First-principles data

the AlGaInP₃(010) surface in Cc (17.8-Å-thick slab) was studied in DFT-HSE06, where its theoretical smallest direct gap equals 2.382 eV.

A slab model of the (100) surface of BaAl₂S₄ (barium thioaluminate) (slab thickness of about 8 Å, surface indexed in the ordered cell) was studied in DFT-HSE06, where its theoretical smallest direct gap equals 4.581 eV.

Within DFT-HSE06, the LiRb₂As(010) surface in Cmcm (20.5-Å-thick slab) (remark: doubtful: the run may have ended in a false, metastable or unconverged electronic or spin state) is found to have a theoretical smallest direct gap of 0.837 eV.

Within DFT-HSE06, Ti₃Ca₂O₈ in C2/m is found to have a theoretical smallest direct gap of 4.711 eV.

Within TASK, MgBa₂H₆ in Fm3̄m is found to have a theoretical smallest direct gap of 4.172 eV.

the GeSi₅(001) surface in P2/c (16.4 Å thick hydrogen-passivated film) was studied in SG4 (remark: doubtful: the cell's symmetry or starting geometry may have kept it from a lower structure), where its theoretical smallest direct gap equals 0.654 eV.

Within DFT-HSE06, a sheet of SnGeSe3 in P21/c (1 layer) is found to have a theoretical smallest direct gap of 2.254 eV.

Within DFT-HSE06, the BiLuO₄(001) surface in P2/c (10.8-Å-thick slab) is found to have a theoretical smallest direct gap of 2.439 eV.